YNiMn (Pmma) by MACE-MPA-0 (machine-learned potential) (remark: doubtful: it relaxed to a cell whose proportions differ from the given one's by over 8%) => formation energy per atom -0.1 eV per atom